Calculated properties

| Compound | Symmetry | Method | Theoretical Eg [eV] |
|---|---|---|---|
| MnZn3 | Pm-3m | RPBE | 0.0 |